{"formula": "surface reaction CH3N(CH2)CHC(CH2)O* + O* ⟶ CH2N(CH2)CHC(CH2)O* + OH* on the Cu(111) slab", "xc": "RPBE//rev-vdW-DF2", "remark": "not checked against measurements", "reaction energy E_rxn, non-interacting separate adsorbates [eV]": 0.24}
{"formula": "bare Rh(111)", "case": "surface Rh atom (bonded to 9 Rh, and to N of the adsorbate; 0.1 Å above the adsorbate-free surface's top heavy atom) beside intact adsorbed MeNH2, coverage 1.01 per nm²", "xc": "r2SCAN on r2SCAN+rVV10 geometries", "Rh Bader charge (ground state) [e]": 0.11, "Rh Bader charge (core-hole state, incl. hole charge) [e]": -0.02}
{"formula": "(110) twin boundary in B20 CoSi", "xc": "DFT (r2SCAN)", "remark": "not checked against measurements; r2SCAN probably overstates its magnetism; a lower structure may exist", "work of decohesion to relaxed, pristine free surfaces [J/m^2]": 3.20}
{"formula": "hydroxylated bixbyite Y2O3(111) (3.1 bridging OH per nm²) with adsorbed N2H4", "case": "adsorbed without dissociation, 0.52/nm²", "xc": "RPBE-D3//r2SCAN+rVV10", "remark": "not checked against measurements", "adsorption energy, defined as E(adsorbate/surface) − E(surface) − E(free adsorbate) [eV]": -1.13}